First-principles data

At the r2SCAN level, NiPt14V (P4/mmm) shows a N(EF) including spin-orbit coupling of 1.19 per eV per atom and a cohesive energy with SOC of 5.24 eV/atom. According to r2SCAN, CoCrGaV (F-43m) has a mean Bader charge on vanadium atoms of 0.80 e, a mean Bader charge on chromium atoms of 0.20 e, a mean Bader charge on cobalt atoms of -0.73 e and a mean Bader charge on gallium atoms of -0.27 e. At the r2SCAN level, AgPt5 (Cmmm) shows a Pt–Pt nearest-neighbor distance of 2.76 Å and a shortest Pt–Ag distance of 2.79 Å. According to r2SCAN, SrB2O4 (P21/c) has a [10−1] hole mass of 6.4 mₑ, a hole effective mass along b of 9.2 mₑ and a hole mass along an axis tilted 5° from [101] of 11 mₑ. At the r2SCAN level, SSc2Se (P63/mmc) shows an optical absorption per unit volume of a small spherical particle in water between 400 and 700 nm of 38 μm²/μm³ and an optical absorption per unit volume of a small spherical particle in water between 700 and 1350 nm of 7.0 μm²/μm³. At the HSE06 level, Rb2PmTbO4 (P2/m) (remark: 4f levels left out) shows a calculated minimum direct band gap of 4.93 eV. According to r2SCAN, Sm2Bi2Ti3O12 (I4/mmm) has a shortest Ti–O distance of 1.78 Å, a shortest Bi–O distance of 2.28 Å and a shortest Sm–O distance of 2.46 Å. According to r2SCAN shifted to the HSE06 gap + spin-orbit coupling, I4K2RbTl (P2/m) has a refractive index at 589 nm for light polarized almost perpendicular to the bc plane of 1.94, a real part of the refractive index for E ∥ b at 589 nm of 1.95 and a 589 nm refractive index for polarization 6° off the c-axis of 1.96. At the r2SCAN shifted to the HSE06 gap level, F8RbReTl2 (P2/m) shows a calculated optical absorption onset relative to Eg of 0.60 eV, a direct optical absorption onset E_onset at 10 μm⁻¹ of 5.85 eV, an α at 589 nm (direct transitions only) of 0.017 per μm and a η_max of an ideal 0.5 μm thick solar cell (direct transitions only) of 10.7 %. According to r2SCAN, F8LiNaZn2 (C2/m) has a net magnetization of 0.00 μB per atom. At the r2SCAN level, 99Ru Mössbauer spectroscopy of O4RuTa (I41md) shows a δ(Ru) relative to metallic Ru of -0.55 mm/s, a nuclear quadrupole coupling constant of ruthenium of 0.62 mm/s, a main component Vzz of the EFG tensor at Ru of 7.96 ×10²¹ V/m² and a Ru quadrupolar asymmetry parameter ηQ of 0.46. At the r2SCAN level, CaMg5 (F-43m) shows an unscreened Drude plasma energy of 4.88 eV, a lowest-energy plasmon of 10.34 eV, a Q_LSP (−ε′/ε″) at 633 nm of 2.7, a solar energy absorption of an opaque layer of 14 %, a luminous transmittance T_lum for a 10 nm thin film of 33 % and a ⟨ε2^inter⟩ (800–2500 nm) of 62. At the r2SCAN level, Ag6Al2Mg (C2/c) shows a mean atomic volume of 16.9 A^3/atom. According to HSE06, chalconatronite (Na2Cu(CO3)2·3H2O) has a magnitude of the largest Cu magnetic moment within atomic spheres of 0.75 μB. At the r2SCAN level, AlCa3P3 (Cmce) shows a main component Vzz of the EFG tensor at Al of -0.89 ×10²¹ V/m², an Al quadrupolar asymmetry parameter ηQ of 0.71, an Al quadrupolar coupling constant CQ (absolute value) of 3.15 MHz and a highest-frequency Al NQR line of 0.873 MHz. According to r2SCAN+rVV10, C15H17AuBrN5 (P-1) has a formation energy per atom of -0.03 eV/atom.